First-principles data

formula  space group  case  functional  remark  result
SrIrGe3  I4mm  -  r2SCAN+SOC  -  electronic density of states near the Fermi level (within about 0.2 eV) 0.344 states/eV per atom
SnWMoS6  -  neutral S vacancy (next to 1 Mo and 2 Sn) in a sheet, 27-atom cell, from the pure elements  LAK  doubtful: it includes the strain energy of another functional's geometry  defect formation enthalpy ΔH_f 1.02 eV
Cu11Ga3  Pm, monoclinic  In(Ga) defect (site 1 of 2), 1 in 6  r2SCAN meta-GGA  -  lattice constant a 4.455 Å; b-axis length 4.226 Å; c 9.385 Å; average nearest-neighbor distance at the 12-coordinate dopant site 2.659 Å; relative change in volume per atom 2.042 %
(100)-oriented ZrTaSi surface  P4/nmm, tetragonal  3.8 Å film  r2SCAN meta-GGA  -  surface energy γ 2.46 J/m2